Computed values

| Crystal | Space group | Functional | Result |
|---|---|---|---|
| ZnHg₂S₂Se | P1 | PET-OMAD-S (machine-learned potential) | Hill shear modulus 19.34 GPa; aggregate Young's modulus Y (VRH) 52.40 GPa; max. Γ phonon freq. (computed cell) 302.3 cm⁻¹; energy relative to the composition-weighted average of Hg₃S₂Se and Zn₃S₂Se in their Cm forms 7.670 meV/atom |
| YSc₅N₆ | P2/m | PET-MAD-S 1.6 (machine-learned potential) | Hill shear modulus 155.0 GPa; aggregate Young's modulus Y (VRH) 362.7 GPa; ν_H 0.170; polycrystalline longitudinal sound velocity 9.156 km s⁻¹; v_t (polycrystal) 5.774 km s⁻¹; θ_D^el 830.1 K |